DFT results

Sr5Ti4O13 member of the Ruddlesden-Popper homologous series, relaxed to zero stress
functional: HSE06 on r²SCAN+rVV10 geometries
remark: not checked against measurements
energy relative to 4 perovskite SrTiO3 + 1 rock-salt SrO: -255.7 meV per formula unit